## (010) AuAlC2N4 surface (space group #12), 7.9 Å thick layer
DFT (PBE) results
surface energy σ: 0.10 J m⁻²

## NbCu (space group P63/mmc), (10-10) surface, 3.4 Å film
DFT (PBEsol) results
surface energy σ: 2.31 J m⁻²

## (10-10) YAl2N3 surface (space group #164), 10.8 Å thick layer
DFT (r2SCAN) results
remark: doubtful: it includes the strain energy of another functional's geometry
surface energy σ: 2.60 J m⁻²

## (110) γ-TiCu surface (space group #129), 6.6 Å thick layer
PET-MAD-S 1.6 (machine-learned potential) results
surface energy σ: 2.17 J m⁻²

## (0001) Hf3Sb surface (space group #194), 5.2 Å thick layer
DFT (PBEsol) results
remark: doubtful: it includes the strain energy of another functional's geometry
surface energy σ: 1.40 J m⁻²

## (11-20) PbSn surface (space group #166), 6.8 Å thick layer
MACE-MPA-0 (machine-learned potential) results
surface energy σ: 0.24 J m⁻²

## (100) OsS2 surface (space group #58), 18.0 Å thick layer
PET-MAD-S 1.6 (machine-learned potential) results
surface energy σ: 2.08 J m⁻²

## (111) Ir2P surface (space group #225), 12.9 Å thick layer
DFT (LDA) results
remark: doubtful: it includes the strain energy of another functional's geometry
surface energy σ: 2.37 J m⁻²

## (110) thortveitite-type In2Ge2O7 surface, 5.2 Å thick layer
DFT (LDA) results
remark: doubtful: it includes the strain energy of another functional's geometry
surface energy σ: 1.23 J m⁻²

## (11-20) Ga2AlP3 surface (space group #156), 7.7 Å thick layer
PET-OMat-S (machine-learned potential) results
surface energy σ: 0.79 J m⁻²

## TiS (space group P63/mmc), (10-10) surface, 11.3 Å film
SevenNet-l3i5 (machine-learned potential) results
surface energy σ: 0.75 J m⁻²

## (100) NbSiAs surface (space group #129), 7.0 Å thick layer
DFT (PBEsol) results
surface energy σ: 2.12 J m⁻²